| Crystal | Space group | Functional | Largest atomic moment [μB] | Magnetisation [T] | Lead of parallel spins over the best other order [meV per magnetic atom] |
|---|---|---|---|---|---|
| Sr2Ni3Sb2O12 | C2/m | r²SCAN | 1.59 | 0.00 | -1 |